Task: estimate the ωB97M-V/SMD//B3LYP-D4 with 12 explicit outer waters plus a DLPNO-CCSD(T) correction found without them result for the reaction [Pd(H2O)4]²⁺ + C6H5N3 ⇌ [Pd(C6H5N3)(H2O)3]²⁺ + H2O in aqueous solution (ligand, in any protonation state: benzotriazole) (remark: the same calculation in ωB97M-V/SMD missed its lab check; the method's mean absolute error on like measurements is 2.3 log units; a structure keeps a stray imaginary mode).
Answer: log10 of the association constant at 25 °C 9.1

Q: What does r2SCAN-D4/SMD//B3LYP-D4 with 12 explicit outer waters give for the aqueous equilibrium [Zn(H2O)6]²⁺ + C2H4NO2⁻ ⇌ [Zn(C2H4NO2)(H2O)4]⁺ + 2 H2O (ligand, in any protonation state: glycinate) (remark: the same calculation in ωB97M-V/SMD missed its lab check; the method's mean absolute error on like measurements is 1.9 log units)?
A: The log10 of the association constant at 25 °C is 7.3.

Q: What does PBE0-D3(BJ)/SMD//B3LYP-D4 with no outer waters give for the aqueous equilibrium [CrF(H2O)5]²⁺ + F⁻ ⇌ [CrF2(H2O)4]⁺ + H2O (remark: the same calculation in ωB97M-V/SMD missed its lab check; the method's mean absolute error on like measurements is 8.8 log units)?
A: The log10 of the association constant at 25 °C is 21.0.

Task: estimate the LC-ωPBE-D3(BJ)/SMD//B3LYP-D4 with no outer waters result for the aqueous equilibrium [Mo(H2O)6]³⁺ + F⁻ ⇌ [MoF(H2O)5]²⁺ + H2O (remark: the same calculation in ωB97M-V/SMD missed its lab check; the method's mean absolute error on like measurements is 8.8 log units).
Answer: log10 of the association constant at 25 °C 21.0

Task: estimate the ωB97M-V/SMD//B3LYP-D4 with no outer waters result for the reaction of [Y(HO2)(H2O)6]²⁺ with HO2⁻ in water to give [Y(HO2)2(H2O)5]⁺ and H2O (ligand, in any protonation state: peroxide) (remark: this method missed its lab check; the method's mean absolute error on like measurements is 8.1 log units).
Answer: log10 of the association constant at 25 °C 9.6 and standard Gibbs free energy of reaction at 25 °C -54.9 kJ mol⁻¹

Task: estimate the r2SCAN-D4/SMD//B3LYP-D4 with 12 explicit outer waters result for [In(H2O)6]³⁺(aq) + C2H6O7P2²⁻(aq) ⇌ [In(C2H6O7P2)(H2O)4]⁺(aq) + 2 H2O (ligand, in any protonation state: 1-hydroxyethane-1,1-diphosphonate) (remark: the same calculation in ωB97M-V/SMD missed its lab check; the method's mean absolute error on like measurements is 1.9 log units).
Answer: log10 of the association constant at 25 °C 10.5

Task: estimate the r2SCAN-D4/SMD//B3LYP-D4 with no outer waters result for the aqueous equilibrium [La(H2O)9]³⁺ + Cl⁻ ⇌ [LaCl(H2O)7]²⁺ + 2 H2O (remark: the same calculation in ωB97M-V/SMD missed its lab check; the method's mean absolute error on like measurements is 8.8 log units).
Answer: log10 of the association constant at 25 °C 4.1

Task: estimate the r2SCAN-D4/SMD//B3LYP-D4 with 12 explicit outer waters result for the reaction [Fe(H2O)6]³⁺ + C2H3O3⁻ ⇌ [Fe(C2H3O3)(H2O)4]²⁺ + 2 H2O in aqueous solution (ligand, in any protonation state: glycolate) (remark: the same calculation in ωB97M-V/SMD missed its lab check; the method's mean absolute error on like measurements is 1.9 log units).
Answer: log10 of the association constant at 25 °C 6.8

Task: estimate the PBE0-D3(BJ)/SMD//B3LYP-D4 with 12 explicit outer waters result for the ligand substitution [Ni(H2O)6]²⁺ + C4H4O4²⁻ ⇄ [Ni(C4H4O4)(H2O)5]⁰ + H2O in aqueous medium (ligand, in any protonation state: succinate) (remark: the same calculation in ωB97M-V/SMD missed its lab check; the method's mean absolute error on like measurements is 2.2 log units).
Answer: log10 of the association constant at 25 °C 7.6

Q: What does r2SCAN-D4/SMD//B3LYP-D4 with 12 explicit outer waters give for the reaction [Zn(H2O)6]²⁺ + C7H6N2 ⇌ [Zn(C7H6N2)(H2O)5]²⁺ + H2O in aqueous solution (ligand, in any protonation state: benzimidazole) (remark: the same calculation in ωB97M-V/SMD missed its lab check; the method's mean absolute error on like measurements is 1.9 log units)?
A: The log10 of the association constant at 25 °C is 4.8.

Task: estimate the r2SCAN-D4/SMD//B3LYP-D4 with no outer waters result for the ligand-exchange reaction [Cu(H2O)4]⁺ + C2H7NO → [Cu(C2H7NO)(H2O)2]⁺ + 2 H2O in aqueous solution (ligand, in any protonation state: ethanolamine) (remark: the same calculation in ωB97M-V/SMD missed its lab check; the method's mean absolute error on like measurements is 8.8 log units).
Answer: log10 of the association constant at 25 °C 8.5

Q: What does r2SCAN-D4/SMD//B3LYP-D4 with 12 explicit outer waters give for the aqueous equilibrium [Co(H2O)6]³⁺ + HO2⁻ ⇌ [Co(HO2)(H2O)5]²⁺ + H2O (ligand, in any protonation state: peroxide) (remark: the same calculation in ωB97M-V/SMD missed its lab check; the method's mean absolute error on like measurements is 1.9 log units; a ligand is largely a radical, so the oxidation state is only formal)?
A: The log10 of the association constant at 25 °C is 7.0.

Task: estimate the r2SCAN-D4/SMD//B3LYP-D4 with 12 explicit outer waters result for the reaction [Co(H2O)6]²⁺ + NH2OH ⇌ [Co(NH2OH)(H2O)5]²⁺ + H2O in aqueous solution (ligand, in any protonation state: hydroxylamine) (remark: the same calculation in ωB97M-V/SMD missed its lab check; the method's mean absolute error on like measurements is 1.9 log units).
Answer: log10 of the association constant at 25 °C 5.1

Task: estimate the ωB97M-V/SMD//B3LYP-D4 with 12 explicit outer waters result for the aqueous-phase ligand substitution [Fe(H2O)6]²⁺ + C6H4O2²⁻ → [Fe(C6H4O2)(H2O)4] + 2 H2O (ligand, in any protonation state: catecholate) (remark: this method missed its lab check; the method's mean absolute error on like measurements is 1.8 log units).
Answer: log10 of the association constant at 25 °C 14.9 and standard Gibbs free energy of reaction at 25 °C -85.2 kJ mol⁻¹

Q: What does ωB97M-V/SMD//B3LYP-D4 with 12 explicit outer waters give for the reaction [Ni(H2O)6]²⁺ + CH4N2S ⇌ [Ni(CH4N2S)(H2O)5]²⁺ + H2O in aqueous solution (ligand, in any protonation state: thiourea) (remark: this method missed its lab check; the method's mean absolute error on like measurements is 1.8 log units; a structure keeps a stray imaginary mode)?
A: The log10 of the association constant at 25 °C is 1.5 and the standard Gibbs free energy of reaction at 25 °C is -8.8 kJ mol⁻¹.

Q: What does PBE0-D3(BJ)/SMD//B3LYP-D4 with no outer waters give for the ligand substitution [Mg(H2O)6]²⁺ + HPO4²⁻ ⇄ [Mg(HPO4)(H2O)5]⁰ + H2O in aqueous medium (ligand, in any protonation state: phosphate) (remark: the same calculation in ωB97M-V/SMD missed its lab check; the method's mean absolute error on like measurements is 8.8 log units)?
A: The log10 of the association constant at 25 °C is 11.7.

Task: estimate the DLPNO-CCSD(T)/CBS//B3LYP-D4 plus ωB97M-V/SMD solvation with no outer waters result for the reaction of [Ru(H2O)6]²⁺ with C3H3N2⁻ in water to give [Ru(C3H4N2)(OH)(H2O)4]⁺ and H2O (ligand, in any protonation state: imidazole) (remark: the same calculation in ωB97M-V/SMD missed its lab check; the method's mean absolute error on like measurements is 9.5 log units).
Answer: log10 of the association constant at 25 °C 17.8

Q: What does r2SCAN-D4/SMD//B3LYP-D4 with no outer waters give for [Fe(H2O)6]³⁺(aq) + C2H4NO2⁻(aq) ⇌ [Fe(C2H5NO2)(OH)(H2O)4]²⁺(aq) + H2O (ligand, in any protonation state: glycinate) (remark: the same calculation in ωB97M-V/SMD missed its lab check; the method's mean absolute error on like measurements is 8.8 log units)?
A: The log10 of the association constant at 25 °C is 27.4.

Task: estimate the ωB97M-V/C-PCM//B3LYP-D4 with no outer waters result for the aqueous equilibrium [Sc(H2O)7]³⁺ + NO3⁻ ⇌ [Sc(NO3)(H2O)5]²⁺ + 2 H2O (ligand, in any protonation state: nitrate) (remark: the same calculation in ωB97M-V/SMD missed its lab check).
Answer: log10 of the association constant at 25 °C 12.4

Q: What does r2SCAN-D4/SMD//B3LYP-D4 with no outer waters give for the aqueous ligand exchange [BiCl(H2O)7]²⁺ + Cl⁻ → [BiCl2(H2O)6]⁺ + H2O (remark: the same calculation in ωB97M-V/SMD missed its lab check; the method's mean absolute error on like measurements is 8.8 log units)?
A: The log10 of the association constant at 25 °C is 9.5.

Q: What does ωB97M-V/SMD//B3LYP-D4 with no outer waters give for the aqueous equilibrium [Ga(H2O)6]³⁺ + C2H6O2 ⇌ [Ga(C2H6O2)(H2O)4]³⁺ + 2 H2O (ligand, in any protonation state: ethylene glycol) (remark: this method missed its lab check; the method's mean absolute error on like measurements is 8.1 log units)?
A: The log10 of the association constant at 25 °C is -0.3 and the standard Gibbs free energy of reaction at 25 °C is 1.9 kJ mol⁻¹.

Task: estimate the ωB97M-V/SMD//B3LYP-D4 with 12 explicit outer waters result for [Zn(H2O)6]²⁺ + C3H6NO2⁻ = [Zn(C3H6NO2)(H2O)4]⁺ + 2 H2O (aqueous) (ligand, in any protonation state: β-alaninate) (remark: this method missed its lab check; the method's mean absolute error on like measurements is 1.8 log units).
Answer: log10 of the association constant at 25 °C 5.9 and standard Gibbs free energy of reaction at 25 °C -34.0 kJ mol⁻¹

Task: estimate the PBE0-D3(BJ)/SMD//B3LYP-D4 with no outer waters result for the reaction [TiCl(H2O)5]³⁺ + Cl⁻ ⇌ [TiCl2(H2O)4]²⁺ + H2O in aqueous solution (remark: the same calculation in ωB97M-V/SMD missed its lab check; the method's mean absolute error on like measurements is 8.8 log units).
Answer: log10 of the association constant at 25 °C 18.5

Q: What does PBE0-D3(BJ)/SMD//B3LYP-D4 with 12 explicit outer waters give for the aqueous equilibrium [Ce(H2O)8]³⁺ + Cl⁻ ⇌ [CeCl(H2O)7]²⁺ + H2O (remark: the same calculation in ωB97M-V/SMD missed its lab check; the method's mean absolute error on like measurements is 2.2 log units)?
A: The log10 of the association constant at 25 °C is -2.3.